{"compound": "antiperovskite rubidium auride oxide", "method": "r²SCAN", "K0 [GPa]": 18}
{"compound": "LiSr3AlSb2Se2", "space_group": "P2/m", "method": "r²SCAN", "ε∞ (r2SCAN)": 6.87}
{"compound": "intermetallic ThAgZn", "space_group": "P6_3/mmc, #194", "method": "r²SCAN", "volume per atom [Å³/atom]": 22.1}
{"compound": "Cd5Zn(SH)S5Cl", "space_group": "Pmn2_1, #31", "method": "G₀W₀@r²SCAN", "one-shot GW band gap [eV]": 2.76}
{"compound": "magnesium indium selenide", "space_group": "I-4, #82", "method": "r²SCAN+rVV10", "net magnetization [μB/atom]": 0.00}
{"compound": "Sc4Zr5W2C8", "space_group": "C2/m", "method": "r²SCAN", "density [g/cm³]": 6.20, "formation energy ΔEcp relative to the most competing phases [meV atom⁻¹]": 104, "cohesive energy (E_coh) [eV per atom]": 7.06, "DOS at EF [per eV per atom]": 0.33}
{"compound": "intermetallic BaSrSn", "space_group": "Pnma, #62", "method": "the study of doping limits (r²SCAN+rVV10, against HSE06's band edges)", "p-type doping limit relative to the valence band maximum [eV]": -0.52, "n-type Fermi-level pinning position below the conduction band edge [eV]": -0.91}
{"compound": "LiTeOF5", "space_group": "P1", "method": "r²SCAN", "net magnetization [μB/atom]": 0.00}
{"compound": "Cs2Li2SeS", "space_group": "C2/m", "method": "HSE", "net magnetization [μB/atom]": 0.00}
{"compound": "intermetallic W2CoSn(001)", "space_group": "P4/nmm, #129", "method": "r²SCAN", "surface energy per unit area [J/m2]": 0.13}
{"compound": "aluminum vanadium oxide (Al4V2O9)", "space_group": "P-3c1, #165", "system": "(01-11)-oriented surface", "method": "r²SCAN", "surface energy per unit area [J/m2]": 1.81}
{"compound": "Ba3Lu2Cu2O5Te2", "space_group": "I4/mmm, #139", "method": "SCAN", "formation energy per atom [eV per atom]": -2.52}